Simulation summary

S in-diffusion at Si-terminated Mo3Si(110) (1.5 S atoms/nm², from the lowest-energy site within 2.15 Å below the surface to the lowest-energy site at a depth of 2.15–4.3 Å) was studied in BEEF-vdW on rescaled rev-vdW-DF2 geometries (remark: not checked against measurements; a host atom moved far off its site; metastable, as a structure with a displaced host atom lies lower), where its overall energy barrier without zero-point correction equals 2.55 eV. An O atom (bonded to 4 In at 2.07 to 2.28 Å) in amorphous ternary oxide containing indium and gallium in a mole ratio of 1 to 1 (pristine structure from quench run 7) was studied in HSE06 on r2SCAN geometries (remark: such values missed their lab check; a learned potential made the glass), where its C_Q (e²qQ/h) of ¹⁷O equals -2.93 MHz. Within PBEsol (partly with r2SCAN force constants) + T-matrix, Se on C's site in 4H-SiC (space group P63mc) (4H polytype, hexagonal (h) C site, charge +2) (remark: not checked against measurements; the defect's scattering is probably a little low; a charged defect's resonance can depend on the cell's size) is found to have a lowest resonant phonon-scattering frequency, sharp or broad, from the scattering phase shifts of 5.0 THz. The reaction SiHCl3(g) → SiHCl2* + Cl* (dissociative adsorption; SiHCl2 goes to the Ge atom and Cl to the Ga atom) at the two atoms of one dimer (bare Ge and bare Ga) on otherwise H-covered Ge(001)-2×1 (2.56 nm² cell) was studied in r2SCAN+rVV10, where its product-state bond length of the newly formed Si–Ge bond equals 2.37 Å and its product-state bond length of the newly formed Cl–Ga bond equals 2.18 Å. Tc on Ge's site in diamond-cubic Ge (space group Fd-3m) (net spin 1 μB at charge 0 and 0 μB at charge -1) was studied in HSE06 (remark: such values missed their lab check), where its emission bandwidth at 0 K for electron capture by a center of charge 0 equals 0.08 eV. Within HSE06, w-AlN with 25% of the cation sites occupied by Mg and 25% by Zr (dopants in every other c-plane only) (no applied stress or strain, modeled with an Al24Mg12Zr12N48 cell) (remark: this method missed its lab check) is found to have a calculated E_gap (counting any defect levels) of 2.31 eV. An O atom (bonded to 2 In and 2 Ga; 3.32 Å from the defect) at an O vacancy holding one H (charge -1; as H on metal; the missing O was bonded to 1 In and 2 Ga; nearest metals Ga at 1.6 Å, In at 1.7 Å, Ga at 2.2 Å, Ga at 3.3 Å and In at 3.4 Å) in amorphous ternary oxide containing indium and gallium in a mole ratio of 1 to 5 was studied in r²SCAN (remark: not checked against measurements; a learned potential made the glass; metals trap two of the electrons, and in HSE06 such forms are almost never as stable as charge +1; includes a lasting rearrangement of the glass; without the cell's charged background, about 0.2 eV higher per unit of positive charge; with the core hole its sign may differ), where its initial-state O 1s core-level shift (CLS) from the mean O binding energy in the defect-free film equals -0.22 eV and its initial-state ΔBE(O 1s) vs. the same atom without the defect equals 0.07 eV. MeOH adsorbed on fluorinated MgO(111), with 13.1 bridging F per nm² (molecularly adsorbed at 1.09 per nm²) was studied in r2SCAN+rVV10, where its deformation energy of the substrate equals 0.03 eV, its distortion energy of the adsorbate, E_dist,ads equals 0.00 eV, its adsorbate-surface interaction energy relative to the deformed fragments equals -0.25 eV, its E_ads,nl (nonlocal dispersion part of the adsorption energy) equals -0.13 eV, its ΔZPE_ads equals 0.03 eV and its ω_max of the adsorbate (harmonic) equals 3818 cm⁻¹. the clean Al(100) surface after uptake of 18.9 N atoms/nm² (1.27 nm² surface cell) was studied in r2SCAN+rVV10 (remark: a rebuilt layer, which a real surface needn't reach; from a provisional projection), where its baseline mean ICOHP per surviving Al–Al back bond, prior to modification, surface Al that goes on to bond 3 added N equals -1.60 eV and its ICOHP_avg,after of retained Al–Al back bonds for surface Al coordinated by 3 added N equals -1.23 eV. An In atom (bonded to 5 O and 1 H; to 6 O without the defect; 1.96 Å from the defect) at an O vacancy with one H 4.4 Å away (charge +1; as H on metal; the missing O was bonded to 2 Ga and 1 Zn; the metals nearest to the vacant site are Ga at 1.8 Å, Ga at 2.0 Å, Zn at 2.7 Å, Zn at 2.9 Å and Zn at 3.2 Å) in amorphous InGaZnO4 (cooled at 3 K/ps) was studied in r²SCAN (remark: not checked against measurements; a learned potential made the glass; without the cell's charged background, about 0.2 eV higher per unit of positive charge; with the core hole its sign may differ), where its initial-state In 1s core-level shift (CLS) from the mean In binding energy in the defect-free film equals 0.44 eV and its initial-state ΔBE(In 1s) vs. the same atom without the defect equals 0.20 eV. Within harmonic transition-state theory on r2SCAN+rVV10//rev-vdW-DF2, the reaction Sc(Me-amd)Cp2* → Sc(cyclo[CCHCHCHCH])(Me-amd)(Cp)* + H* on Al/Sc-terminated Al3Sc(111) precovered with 2.5 CH3CH(CH2)CH3 per nm² (2.03 nm² cell, Me-amd: N,N'-dimethylacetamidinate) (remark: the same calculation in rev-vdW-DF2 missed its lab check on clean surfaces' barriers; any barrier to entering the layer is left out; may be too fast, as any rise to the separated fragments isn't counted) is found to have a log10(sr) at 300 °C, with sr the reactive sticking coefficient without blocking by the layer of -5.5. Within r²SCAN, an O atom (bonded to 1 In and 2 Ga; 3.29 Å from the defect) at an O vacancy (charge 0; the missing O was bonded to 1 Ga and 2 Zn; nearest metals Zn at 1.5 Å, Ga at 1.7 Å, Zn at 1.9 Å, Ga at 3.2 Å and In at 3.6 Å) in amorphous In-Ga-Zn oxide (In:Ga:Zn = 1:4:1) (remark: such values missed their lab check; a learned potential made the glass; includes a lasting rearrangement of the glass) is found to have a C_Q (e²qQ/h) of ¹⁷O of 6.04 MHz and an electric field gradient asymmetry parameter of 0.18. Within LAK on r2SCAN geometries, a Zn atom (with a share of the trapped electrons; neighbours O at 1.98, 2.01 and 2.03 Å; nearest metal In at 2.61 Å; 2.52 Å from the defect) at interstitial H (charge -1; as a hydroxyl; nearest metals Zn at 2.3 Å, In at 2.5 Å, Zn at 2.5 Å, Zn at 2.7 Å and In at 3.0 Å) in amorphous ternary oxide containing indium and zinc in a mole ratio of 1 to 1 (remark: such values missed their lab check; a learned potential made the glass; it may ionize in a larger cell; metals trap two of the electrons, and in HSE06 such forms are almost never as stable as charge +1; includes a lasting rearrangement of the glass) is found to have a ⁶⁷Zn C_Q of 13.3 MHz and an electric field gradient asymmetry parameter of 0.70. the reaction Rh(acac)(cod)(g) + 3/4 (CH3)3CNH2(g) → Rh(s) + 15/4 CH3CHCH2(g) + 2 CH2CO(g) + 3/4 HCN(g) (acac: acetylacetonate, cod: 1,5-cyclooctadiene) was studied in RPBE//rev-vdW-DF2 (remark: this method missed its lab check, putting depositions too far uphill), where its E_elec(products) − E_elec(reactants) equals 3.53 eV, its reaction free energy at 200 °C with each gas at 1 bar equals -1.36 eV, its reaction free energy at 300 °C with each gas at 1 bar equals -2.27 eV and its reaction free energy at 400 °C with each gas at 1 bar equals -3.17 eV. Within HISS, O vacancy with added H near the amorphous ZrO2/amorphous Al2O3 interface (0.6 Å from interface 1 on the amorphous ZrO2 side) (remark: one site in one model; the glass itself may hold the carrier; the same calculation in HSE06 missed its lab check) is found to have an E(0/-1) − EV, with EV of amorphous ZrO2 of 5.43 eV. SiHCl3 adsorbed on Ru/Si-terminated CsCl-type RuSi(110) precovered with 3.1 PF3 per nm² (surface cell area 0.97 nm²) was studied in rev-vdW-DF2 (remark: this method missed its lab check on clean surfaces), where its adsorbate binding energy (negative = attractive) equals -0.44 eV.